## a-InGaZnO4, Zn atom (bonded to 4 O; 3.78 Å from the defect) at an O vacancy (charge 0; the missing O was bonded to 1 Ga and 3 Zn; nearest metals Zn at 1.7 Å, Zn at 1.8 Å, Ga at 1.8 Å, Zn at 2.6 Å and In at 3.4 Å)
r2SCAN results
remark: not checked against measurements; a learned potential made the glass; with the core hole its sign may differ
Zn 1s XPS binding energy shift (initial-state approximation) referenced to the mean of all Zn sites in the defect-free film: 0.35 eV
initial-state contribution to the Zn 1s binding energy shift, referenced to the same atom with no defect present: -0.09 eV

## indium zinc oxide (amorphous, 1 In per 3 Zn), Zn atom (bonded to 4 O; 2.54 Å from the defect) at an O vacancy holding two H (charge +2; as one H on metal and a hydroxyl; the missing O was bonded to 2 In and 2 Zn; nearest metals Zn at 1.8 Å, Zn at 2.3 Å, In at 2.5 Å, In at 2.6 Å and Zn at 2.8 Å)
r2SCAN results
remark: not checked against measurements; a learned potential made the glass; without the cell's charged background, about 0.2 eV higher per unit of positive charge; with the core hole its sign may differ
Zn 1s XPS binding energy shift (initial-state approximation) referenced to the mean of all Zn sites in the defect-free film: 0.32 eV
initial-state contribution to the Zn 1s binding energy shift, referenced to the same atom with no defect present: 0.00 eV